Computed values

With r2SCAN, we obtain for an O–C defect pair (O_N–C_B) in zinc-blende BN (charge 0, atom: C with 3 N at 1.46 to 1.47 Å, part of the defect) a ground-state q_Bader(C) of 0.75 e. Calculations on a C atom (bonded to H, O and C, and to Ti of the surface) of intact adsorbed benzaldehyde on TiN(111) with a mixed O/OH termination (O:OH = 2:1) filling all sites of the next N layer (coverage 1.08 per nm²) with r²SCAN on r²SCAN+rVV10 geometries (remark: an idealized termination; a bond of the surface opens) yield a Bader atomic charge q(C) in the electronic ground state of 0.27 e, a Bader charge of C with the core hole (hole charge included) of -0.65 e and a change in adsorbate Bader electron population from the ground state to the core-hole state (overestimates electron transfer) of 0.61. Calculations on a C atom (bonded to 3 H and C; 2.2 Å above the adsorbate-free surface's top heavy atom) of intact adsorbed iPrOH on hydroxyl-covered anatase TiO₂(001) with a terminal OH density of 4.7 × 10¹⁴ cm⁻² (coverage 0.78 per nm²) with r²SCAN on r²SCAN+rVV10 geometries (remark: the real surface's full reconstruction is left out) yield a Bader atomic charge q(C) in the electronic ground state of 0.00 e, a Bader charge of C with the core hole (hole charge included) of -1.11 e and a change in adsorbate Bader electron population from the ground state to the core-hole state (overestimates electron transfer) of 0.09. Calculations on a C atom (in CH4AlO; bonded to 3 H and Al) of the adsorbed product of the step O-AlMe2* + H2O → O-AlMe(OH)* + CH4 (earlier: AlMe3 monomer binds at O-H and loses Me as CH4) on hydroxylated α-Al2O3(0001), with 15.3 bridging OH per nm² (coverage 0.73 per nm²) with r²SCAN on r²SCAN+rVV10 geometries (remark: the product may have lower forms) yield a Bader atomic charge q(C) in the electronic ground state of -0.64 e, a Bader charge of C with the core hole (hole charge included) of -1.33 e and a change in adsorbate Bader electron population from the ground state to the core-hole state (overestimates electron transfer) of 0.10. Calculations on a C atom (in C2H5O2; bonded to H, 2 O and C) of reacted acetic acid (turned into C2H5O2 (with H from the slab, on Si)) on H-terminated Si(111) (one H per top-layer Si atom) (coverage 0.87 per nm²) with r²SCAN on r²SCAN+rVV10 geometries (remark: other products may be lower) yield a Bader atomic charge q(C) in the electronic ground state of 1.04 e, a Bader charge of C with the core hole (hole charge included) of -0.06 e and a change in adsorbate Bader electron population from the ground state to the core-hole state (overestimates electron transfer) of 0.17. With r2SCAN, we obtain for C trapped at a vacancy in Nb (space group Im-3m) (C next to 6 Nb) a Bader charge on C of -1.81 e and a volume of the C atom's Bader basin of 10.8 Å^3. With r²SCAN on r²SCAN+rVV10 geometries, we obtain for a C atom (bonded to 3 H and C; one of 2 alike) of intact adsorbed tricarbonyl(2,3-dimethylbutadiene)ruthenium on clean W(110) surface (coverage 0.88 per nm²) (remark: at best metastable, as a reacted form is lower) a Bader atomic charge q(C) in the electronic ground state of 0.02 e. With r²SCAN on r²SCAN+rVV10 geometries, we obtain for a C atom (in C4H10NSi; bonded to 3 H and C) of reacted SiH3(NEt2) (split into C4H10NSi (on Ru) and 3 × H (on Ru)) on clean Ru(0001) surface (coverage 0.99 per nm²) (remark: other products may be lower) a Bader atomic charge q(C) in the electronic ground state of 0.06 e. Calculations on a C atom (in C2H6N; bonded to 3 H and N; C-N 1.43 Å) of reacted Zr(NMe2)4 (split into C6H18N3Zr (on O and Zr) and C2H6N (on Zr)) on bare, unpassivated (1̄11) surface of the monoclinic polymorph of ZrO₂ (coverage 0.75 per nm²) with r²SCAN on r²SCAN+rVV10 geometries (remark: other products may be lower) yield a Bader atomic charge q(C) in the electronic ground state of 0.36 e, a Bader charge of C with the core hole (hole charge included) of -0.78 e and a change in adsorbate Bader electron population from the ground state to the core-hole state (overestimates electron transfer) of 0.20. With r²SCAN on r²SCAN+rVV10 geometries, we obtain for a C atom (in a molecule with no bond to the surface; bonded to 3 H and Si; one of 6 alike) of intact adsorbed SiMe3(NHSiMe3) on hydroxylated α-cristobalite SiO₂(101) (single silanols, 4.9 OH/nm²) (coverage 0.61 per nm²) a Bader atomic charge q(C) in the electronic ground state of -0.75 e, a Bader charge of C with the core hole (hole charge included) of -1.41 e, a change in adsorbate Bader electron population from the ground state to the core-hole state (overestimates electron transfer) of 0.05 and a peak-to-peak variation of the initial-state carbon 1s shift among like atoms of 0.39 eV. With r²SCAN on r²SCAN+rVV10 geometries, we obtain for a C atom (bonded to 2 H and 2 C) of intact adsorbed butanal on clean Mo(110) surface (coverage 0.89 per nm²) a Bader atomic charge q(C) in the electronic ground state of 0.12 e, a Bader charge of C with the core hole (hole charge included) of -1.06 e and a change in adsorbate Bader electron population from the ground state to the core-hole state (overestimates electron transfer) of 0.44. With r²SCAN on r²SCAN+rVV10 geometries, we obtain for a C atom (bonded to H and 2 C; one of 5 alike) of intact adsorbed PhSH on hydroxylated m-HfO₂(1̄11) with terminal and bridging OH coverages of 2.3 and 2.3 nm⁻² (coverage 0.76 per nm²) a Bader atomic charge q(C) in the electronic ground state of 0.00 e, a Bader charge of C with the core hole (hole charge included) of -1.21 e, a change in adsorbate Bader electron population from the ground state to the core-hole state (overestimates electron transfer) of 0.12 and a peak-to-peak variation of the initial-state carbon 1s shift among like atoms of 0.18 eV.